| compound | symmetry | system | functional | remark | E$_{form}$ [eV per atom] |
|---|---|---|---|---|---|
| In2SeS | P3m1 | - | MACE-MPA-0+D3(BJ) (machine-learned potential) | - | -0.55 |
| Br$_{4}$Cl$_{2}$Mg$_{3}$ | - | 2D sheet | r²SCAN+D3(BJ) | doubtful: it includes the strain energy of another functional's geometry | -1.97 |